r2SCANh run on magnesium orthogermanate (space group I4/mmm, no. 139), external pressure of 16 GPa finished: computed E_g^dir = 5.683 eV; vs measured: Mg2GeO4 (spinel, Fd-3m): optical gap 5.1 eV (film, spectroscopic ellipsometry)